ordered Hf0.5Zr0.5O2 (space group Pc), C on the O site, on the O sublattice with 2 Hf and 2 Zr neighbours, average bond length 2.19 Å, total magnetization 1 μB for q = +5 and 0 μB for q = +4 by HISS + one-dimensional multiphonon theory with HSE06 coupling (remark: it has rearranged away from the named sites; one charge is never the lowest (negative U); an unsure charge correction; a lower structure may be missing; the host also self-traps holes; the repulsion is overstated; such values missed their lab check badly, and real capture can be far faster) -> direct non-radiative multiphonon capture cross-section for holes at 300 K, defect initially in charge state +4 1.7e-21 cm²
ScAl (space group Pm-3m), vacancy-assisted Mn migration, substituting for Sc, as a complex with a vacant Sc site by optB86b-vdW on r2SCAN geometries (remark: not checked against measurements) -> E_b(solute–vacancy), with E_b > 0 for attraction 0.15 eV
B at the Rh(111)/Ti(0001) coincidence interface, 1.00 nm² of interface per solute atom, supercell with 16:13 surface cells, rotation angle 13.9°, in-plane strains in Ti of 1.6% and 1.6% by r2SCAN meta-GGA (remark: not checked against measurements; an idealized interface, with no sites tried inside the Ti; a lower structure may exist; a lower, rearranged form on a fracture surface isn't counted; the conductor would break within itself first) -> free-surface segregation energy from an interstitial site in bulk Rh (negative if bound) (solute on the Ti fracture surface) 0.90 eV
single Mo adatom on Al(111) with In in a quarter of its top layer by transition-state theory on RPBE (remark: not checked against measurements; the adatom is metastable, as it's lower once it enters or rearranges the surface; functionals disagree on its spin; the added element's arrangement is assumed; the prefactor is assumed, and may be tenfold off) -> site-exchange rate per path with a top-layer atom, 25 °C 0.76 s⁻¹, site-exchange rate per path with a top-layer atom, 100 °C 370 s⁻¹, site-exchange rate per path with a top-layer atom, 250 °C 480000 s⁻¹, site-exchange rate per path with a top-layer atom, 400 °C 2.7e+07 s⁻¹
ring opening of adsorbed cyclo[CCHCH(O)CHCH] to CHCCHCHCHO* on Pt(111) by harmonic transition-state theory on optB88-vdW//rev-vdW-DF2 (remark: the same calculation in rev-vdW-DF2 missed its lab check on barriers) -> base-10 logarithm of the forward reaction rate constant in s⁻¹ at 200 °C 6.2, base-10 logarithm of the forward reaction rate constant in s⁻¹ at 300 °C 7.5, base-10 logarithm of the forward reaction rate constant in s⁻¹ at 400 °C 8.5, log10 of the reverse rate constant in s⁻¹ at 300 °C 1.3
chlorinated rutile TiO2(110), with 2.6 terminal Cl and 2.6 bridging Cl per nm², F atom (bonded to 2 Ti of the surface) of reacted F2 (split into 2 × F (on Ti)), 0.87 nm⁻² coverage by HSE06 ΔSCF on r2SCAN+rVV10 geometries (remark: its lab check passed, but had no case like this; other products may be lower) -> BE(F 1s) relative to E_vac of the surface prior to adsorption (single-line experimental calibration) 691.18 eV
the aqueous cleavage of the Si-O bond of Si(OSiH3)3-OSiH3 (a cluster model of SiO2) by HF2⁻ with NH4⁺, 3 further explicit waters, etchant at 1 mol/L, its parts already together, associative path by r2SCAN-D4/SMD//B3LYP-D4 (remark: this method missed its lab check) -> Gibbs free energy of activation ΔG‡ at 25 °C for the greatest climb from the reactants or any previously reached minimum 52.5 kJ/mol, log10 k (Eyring, per bond, k in s⁻¹, 25 °C, 1 M preassociated etchant) 3.6
Ti on Si's site near the interface of SiO2 on Si0.75Ge0.25(001) strained to Si, 4-coordinated site (all O) in amorphous SiO2, 1.3 Å away from interface 1 by HISS (remark: one site in one model; shallow levels aren't counted) -> charge state stable throughout the band gap of Si0.75Ge0.25 0.00 e
near-interface Al-O bond (regular, non-defective) in the Al2O3/In0.5Ga0.5As(001) stack with the As-terminated substrate, 1.7 Å into the amorphous Al2O3 from interface 1, the upper As-terminated (001) face of In0.5Ga0.5As against Al2O3, total charge 0, reaction: Al-O + H2 → Al-H + H-O by HSE06 hybrid DFT (remark: one path at one site in one model; may include a change elsewhere in the stack; not checked against measurements) -> activation energy of the forward reaction 0.92 eV, activation energy of the reverse reaction 1.63 eV, total-energy change from initial to final state -0.71 eV
elementary step Al(C2H5)3I* → Al(C2H5)2I* + C2H5* over Al/Cu-terminated CuAl2(101) (θ phase) by RPBE//rev-vdW-DF2 (remark: this method puts whole depositions too far uphill; a bond is so stretched that an adsorbate may be little more than its pieces) -> energy of reaction with all species adsorbed separately -0.70 eV
(111) surface of germanium with every outermost atom terminated by a single hydrogen atom, etch step (*Ge)GeH(OH)2 + HF(g) → *GeH + GeHF(OH)2(g) (HF breaking the last Ge-Ge back bond), 1.25 nm² slab model by r2SCAN+rVV10 -> change in surface-normal dipole per cell at the TS vs. the pre-reaction surface (outward positive) -0.11 e Å, Hirshfeld charge of the reacting F in the TS -0.24 e, Hirshfeld charge of the reacting H in the TS 0.00 e, outward surface dipole change per cell from before to after the step, with any gas-phase product removed 0.03 e Å
Na2Si2O5 with an amorphous structure, reaction Si-O + HF → Si-F + H-O of one molecule with one Si-O bond, at one typical 1.61 Å bond of the attacked SiO4 unit, leaving O shared by 2 Si with a bond angle of 162°, product-state values by r2SCAN+rVV10 (remark: a learned potential made the glass; other bonds change too) -> q_Bader(attacked Si) 3.25 e, leaving O Bader charge -1.50 e, partial charge (Bader) on the molecule's F -0.87 e, Bader charge on the transferred H atom 0.67 e
amorphous mixed oxide of indium, gallium and zinc in the atomic proportions 2:1:1, O atom (bonded to 2 Ga and 1 Zn; 3.53 Å from the defect) at an O vacancy (charge +2; the missing O was bonded to 3 In and 1 Zn; nearest metals In at 2.2 Å, In at 2.4 Å, In at 2.4 Å, Zn at 2.9 Å and Ga at 3.5 Å) by r2SCAN meta-GGA (remark: such values missed their lab check; a learned potential made the glass; includes a lasting rearrangement of the glass) -> C_Q (e²qQ/h) of ¹⁷O -5.03 MHz, η (EFG) 0.78
Cl at the Σ5 (210)[001] symmetric tilt grain boundary in fcc Au, one solute atom per 0.76 nm² by RPBE (remark: only its sign in r2SCAN was checked against measurements) -> Δ(2γ_int) per solute atom in the Rice-Wang model, solute at its most stable site on either fracture surface (negative = embrittling) -1.68 eV
Al(CH3)2 adsorbed on (110)-oriented, Al/Co-terminated CoAl after prior adsorption of 6.6 Cl atoms per nm², lateral cell area: 0.91 nm² by rev-vdW-DF2 (remark: this method missed its lab check on clean surfaces; an adsorbed state may be short-lived; it binds differently on the clean surface) -> change in adsorption energy relative to the clean surface (positive = weaker binding) 0.08 eV
Ir(cyclo[C(CH2)CHCHCHCH])(1,3-chd) on the Ir(100) surface, chd: 1,3-cyclohexadiene by optB88-vdW//rev-vdW-DF2 (remark: the same calculation in rev-vdW-DF2 missed its lab check; an adsorbate's ring lies on the surface, and has nearly left its metal) -> ΔE_f (vs. Ir(s), CH4(g), H2(g)) 8.36 eV